First-principles data

Crystal & System & Functional & Remark & Potential energy (relative to the slab at rest and the projectile far away) [eV] \\
\hline
pristine W(100) & one impact of a neutral 8 eV He atom, incident along the normal, on a line that passes 1.27 Å from W at the top and 1.01 Å from W 1.5 Å below the top, slab at 0 K, at the moment of the greatest force on the projectile & r2SCAN & not checked against measurements; one trajectory, not a mean & 4.41 \\